Simulation summary

- diamond-cubic Ge [Fd-3m], Au on Ge's site, at the measured lattice, charge -1: r2SCAN (remark: such values missed their lab check; the ground state's spin is unsure; one k-point can split like atoms by about 0.3 eV) Ge 2p binding energy shift from the defect-free crystal in the initial-state approximation, for one atom 2.4 Å from the defect centre (lower value of 2 site types at this distance) -0.77 eV, mean Ge 2p BE shift vs. defect-free bulk in the initial-state approximation (2 atoms 2.4 Å from the defect centre, higher-valued of 2 groups at this distance) -0.60 eV, initial-state shift in Ge 2p core-electron binding energy (ΔCEBE) from its perfect-crystal value, for a single atom 2.5 Å from the defect center -0.22 eV, initial-state contribution to the Ge 2p XPS binding-energy shift from the pristine crystal, averaged over 4 atoms 3.9 Å from the defect centre -0.16 eV, Ge 2p binding energy shift from the defect-free crystal in the initial-state approximation, for one atom 4.0 Å from the defect centre (lower value of 2 site types at this distance) -0.39 eV, mean Ge 2p BE shift vs. defect-free bulk in the initial-state approximation (4 atoms 4.0 Å from the defect centre, higher-valued of 2 groups at this distance) -0.33 eV